Computed values

Q: What does LAK ΔSCF on r2SCAN geometries give for the nearest metal to an H on metal at an O vacancy holding one H (charge -1; with two electrons trapped on metals) in a-Ga$_2$O$_3$ (remark: not checked against measurements; a learned potential made the glass; some sites aren't minima in HSE06; some sites include a lasting rearrangement of the glass)?
A: The 1σ of the Ga 2p CLS (N = 24 sites with Ga as that atom) is 0.30 eV.